Simulation summary

Compound	Space group	System	Method	Remark	Result
(010) ordered Mg$_{0.25}$Cd$_{0.75}$Te surface	Amm2	MgCdTe$_{2}$ termination above Cd$_{2}$Te$_{2}$, from the bulk band edges	DFT-HSE06	-	ionisation energy 5.85 eV
cesium perrhenate (CsReO$_{4}$)	Pnma	(001) surface plane, 2 O termination above Cs	DFT-r2SCAN	-	displacement of surface oxygen atoms away from the middle of the slab -0.11 angstrom
(110) intermetallic FeAl$_{6}$ surface	Cmcm	Al termination above 2 Al	DFT-r2SCAN	-	displacement of surface aluminum atoms away from the middle of the slab -0.22 angstrom
orthorhombic perovskite yttrium cobaltite	-	V$_{\mathrm{Co}}$ defect, equilibrated with the crystal's decomposition phases	r2SCAN with HSE06 band edges	further charges may be stable	E$_{form}$ (E$_{F}$ at midgap) 3.43 eV
Bi2O2(SO4)	C2/c	(20-1) surface, ending in O over 2 O	DFT-r2SCAN	-	displacement of surface oxygen atoms away from the middle of the slab -0.19 angstrom
(101) intermetallic LuZn$_{2}$ surface	Imma	Lu termination above Lu	DFT-r2SCAN	-	vacuum work function 3.05 eV
Zn2GeSiN4	P21	(100) surface, ending in ZnGeN over N, from the bulk band edges	DFT-r2SCAN	-	ionisation energy 6.25 eV
Al5As3S3	Pmm2	interstitial As	r2SCAN with HSE06 band edges	-	zero-phonon line (ZPL) for hole capture at q = 0 1.36 eV; E$_{rel}$ (h⁺ capture at q = 0) 1.21 eV; mean phonon energy of the q → q + 1 hole-capture transition with q = 0 17 meV; Huang–Rhys factor (lower bound) for hole capture in the 0 charge state 70.0; classical NMP hole-capture barrier (initial charge state 0) 0.00 eV
brownmillerite In$_{2}$Sr$_{2}$O$_{5}$	Ima2	In$_{\mathrm{Sr}}$ defect	r2SCAN with HSE06 band edges	-	E(+/0) - E$_{VBM}$ 2.28 eV; E$_{CBM}$ - E(+/0) 0.03 eV
(111) cubic dizirconium carbide surface	Fd$\bar{3}$m	C termination above 4 Zr	DFT-r2SCAN	-	vacuum work function 4.71 eV
TiWO4	P2/m	(001) surface, ending in O over Ti, O, O, Ti, O, O and W and, on the other side, ending in O over Ti, O, O and W	r2SCAN+U	-	mean specific surface energy 1.01 J m⁻²; mean direction-averaged surface stress (tensile positive) 0.1 N/m
CuPt-ordered GaAs$_{0.5}$P$_{0.5}$	-	Cr$_{\mathrm{Ga}}$ defect, Wyckoff position 3a (0, 0, 0)	DFT-HSE06	-	E(+/0) - E$_{VBM}$ 0.14 eV; E$_{CBM}$ - E(+/0) 1.71 eV; E(0/-) - E$_{VBM}$ 0.83 eV; E$_{CBM}$ - E(0/-) 1.03 eV; E(-/2-) - E$_{VBM}$ 1.77 eV; E$_{CBM}$ - E(-/2-) 0.09 eV